Calculated properties

Si: the Si(001) surface with 1 N and 3 O added, structure 7838c1 by PBEsol -> E − E_start -0.50 eV